Ni(001) on a V-terminated A15-type V$_{3}$Si(111) substrate by r2SCAN+rVV10 => interfacial distance 1.31 Å